Formula; Case; Functional; Remark; Reaction energy with the products still adsorbed, referenced to the separated reactants [eV]
amorphous HfO2 surface bearing 6.7 OH groups per nm²; reaction Ru(EtCp)2 → Ru(EtCp)* + EtCp* (Ru(EtCp)2 = bis(ethylcyclopentadienyl)ruthenium), surface cell area 1.19 nm²; ωB97M-V//r2SCAN+rVV10; "not checked against measurements; one patch of a glass that a learned potential made"; 1.56
non-crystalline Si3N4 with areal densities of 4.3 F and 4.3 NH per square nanometre; reaction RuO4 → RuO3* + O* (with further changes of bonds, opening one of the surface's Si-N bonds), surface cell area 1.16 nm²; r2SCAN+rVV10; "not checked against measurements; its edge-sharing tetrahedra may be unusually reactive; one patch of a glass that a learned potential made; the slab has a lower form"; -1.51